First-principles data

We ran rev-vdW-DF2//r²SCAN+rVV10 on the etch step (*N)2(*NH)SiCl + Cl2(g) → (*N)(*NH)SiCl2 + *NCl (Cl2 breaking the Si-N back bond (to *N)) on β-Si3N4(0001) with 6.0 NH2 and 6.0 NH per nm² (1.50 nm² cell) (remark: r2SCAN+rVV10 missed its lab check on barriers; a lower path may exist) and found that its reaction barrier measured from the adsorbed initial state is 3.64 eV, its ΔE‡ measured from the separated reactants is 2.89 eV, its reverse barrier height (from an intermediate state) is 0.51 eV and its overall forward barrier (maximum energy rise between any two states in reaction order) is 3.64 eV.